Computed values

[MACE-MPA-0 (machine-learned potential)] ordered WTaS1.5Te2Se0.5 (P3m1) (remark: doubtful: it includes the strain energy of another functional's geometry): energy of mixing from W2Ta2S3Se5 and W2Ta2S3Te5 in the P3m1 structure = 12.84 meV/atom